Computed values

[transition-state theory on optB88-vdW//r²SCAN+rVV10] a-TiO2 with a surface OH coverage of 4.1 per nm², H2 adsorbed on a full inhibitor layer of 3-hexyne (bound by hexyne + H* → C6H11*; 2.7 per nm²), 1.46 nm² supercell, gas pressure 10 Pa (remark: r2SCAN+rVV10 missed its lab check on layers' densities and losses; one patch of a glass that a learned potential made): log10 of the equilibrium fractional coverage by the intact molecule at 250 °C, ignoring reactions = -7.4
[transition-state theory on r²SCAN+rVV10] W (110), bare, benzoic acid adsorbed, 1.13 nm² supercell, gas pressure 10 Pa: log10 of the equilibrium fractional coverage by the intact molecule at 250 °C, ignoring reactions = 0.0
[transition-state theory on optB88-vdW//r²SCAN+rVV10] a-SiO2 with a surface OH coverage of 4.1 per nm², methoxo(methyl)bis(methylcyclopentadienyl)hafnium adsorbed on a full inhibitor layer of butylphosphonic acid (bound by BuPO3H2 + OH* → PC4H10O3* + H2O; 3.4 per nm²), less one molecule per cell,, 1.45 nm² supercell, gas pressure 10 Pa (remark: not checked against measurements; a better pose may have been missed; one patch of a glass that a learned potential made; the slab has a lower form; with estimated vibrations): log10 of the equilibrium fractional coverage by the intact molecule at 250 °C, ignoring reactions = -3.4
[transition-state theory on HSE06-D3(BJ)//r²SCAN+rVV10] a-Si3N4 slab terminated by NH2 (4.3 nm⁻²) and NH (4.3 nm⁻²), RuO4 adsorbed on a full inhibitor layer of butyltrihydroxysilane (bound by Si(nBu)(OH)3 + NH2* → SiC4H11O3* + NH3; 3.4 per nm²), 1.16 nm² supercell, gas pressure 10 Pa (remark: not checked against measurements; one patch of a glass that a learned potential made; the slab has a lower form; with estimated vibrations): log10 of the equilibrium fractional coverage by the intact molecule at 250 °C, ignoring reactions = -8.3
[transition-state theory on optB88-vdW//r²SCAN+rVV10] a-Al2O3 with a surface OH coverage of 7.2 per nm², bis(ethylcyclopentadienyl)ruthenium adsorbed on a full inhibitor layer of (dimethylamino)trimethylsilane (bound by SiMe3(NMe2) + H* → SiC3H9* + C2H7N; 2.7 per nm²), 1.11 nm² supercell, gas pressure 10 Pa (remark: not checked against measurements; one patch of a glass that a learned potential made; the slab has a lower form; with estimated vibrations): log10 of the equilibrium fractional coverage by the intact molecule at 250 °C, ignoring reactions = -5.0
[transition-state theory on r²SCAN+rVV10] Cu (111), bare, H2O adsorbed on a full inhibitor layer of pyridine (bound by pyridine → C5H4N* + ½ H2; 4.7 per nm²), 1.48 nm² supercell, gas pressure 10 Pa (remark: this method missed its lab check on layers' densities and losses): log10 of the equilibrium fractional coverage by the intact molecule at 250 °C, ignoring reactions = -7.7
[transition-state theory on HSE06-D3(BJ)//r²SCAN+rVV10] hydroxylated ZrO2(-111) in the monoclinic phase, with 4.5 bridging OH/nm², tricarbonyl(trimethylenemethane)ruthenium adsorbed on a full inhibitor layer of 3-hexyne (bound by hexyne + H* → C6H11*; 3.0 per nm²), less one molecule per cell,, 1.33 nm² supercell, gas pressure 10 Pa (remark: not checked against measurements; the reference layer relaxed to a lower form; with estimated vibrations): log10 of the equilibrium fractional coverage by the intact molecule at 250 °C, ignoring reactions = -9.1
[transition-state theory on optB88-vdW//r²SCAN+rVV10] Ru (0001), bare, Hf(NO3)4 adsorbed on a full inhibitor layer of (dimethylamino)trimethylsilane (bound by SiMe3(NMe2) → SiC5H14N* + ½ H2; 1.9 per nm²), less one molecule per cell,, 1.57 nm² supercell, gas pressure 10 Pa (remark: not checked against measurements; with estimated vibrations): log10 of the equilibrium fractional coverage by the intact molecule at 250 °C, ignoring reactions = 0.0